Simulation summary

[r2SCAN with semicore states] a-InGaZnO4 (cooling rate 3 K/ps), In atom (bonded to 5 O at 2.06 to 2.31 Å) (the lower in coupling of 2 such), non-defective cell, melt-quench realization 5 (remark: such values missed their lab check, which had only other elements; a learned potential made the glass): ¹¹⁵In C_Q = 229 MHz
[r2SCAN+rVV10] dehydrated amorphous SiO2 with 1.4 free OH groups per nm² and strained, exposed Si atoms, reaction B2H6 → B2H5* + H* (in which further bonds part too, opening one of the surface's Si-O bonds), A = 1.45 nm² per cell (remark: not checked against measurements; one patch of a glass that a learned potential made; other bonds change too; the slab has a lower form): final-state energy with products adsorbed, relative to reactants at infinite separation = -1.64 eV
[DFT (r2SCAN)] the hcp Ru(10-10) / 6.9 N atoms per nm² / hcp Ru(10-10) junction, listed from the bottom up, close-packed rows parallel (remark: an idealized interface): σ_Bader(N) = -7.4 e/nm²